Simulation summary

| compound | space group | case | method | remark | result |
|---|---|---|---|---|---|
| B5N2P2As | I-4m2 | at 5 GPa | BEEF-vdW | without LO-TO splitting | top zone-centre optical mode 936 cm⁻¹ |
| Cd4S3Te | Cm | -0.5% uniaxial strain along [100] | Stillinger-Weber (force field) | without LO-TO splitting | top zone-centre optical mode 368 cm⁻¹ |
| SnScAgO$_{4}$ | I$\bar{4}$, #82 | - | SevenNet-l3i5 (machine-learned potential) | - | B$_{0}$ 45 GPa |
| AlGaBAs$_{3}$ | Imm2, #44 | - | MACE-MPA-0 (machine-learned potential) | - | lowest ω$_{opt}$(Γ) (< 0 if imaginary) 75.26 cm⁻¹ |
| SiGe | P-6m2 | - | r2SCAN | - | theoretical min. direct gap 0.820 eV |
| CoB | Pnma | - | HISS | - | lowest ω$_{opt}$(Γ) (< 0 if imaginary) 198.8 cm⁻¹ |
| GaS | R$\bar{3}$m, #166 | strained +1.5% in shear between [11$\bar{2}$0] and [0001] | HSE06+D3 | - | avg. NN distance r$_{NN}$ 2.329 Å; shortest bond length from S to its first coordination sphere 2.329 Å; d$_{max}$ from S to its first coordination shell 2.330 Å |
| In2Al2GaP4As | Imm2 | - | PBEsol | - | formation energy from the elements -0.37 eV atom⁻¹ |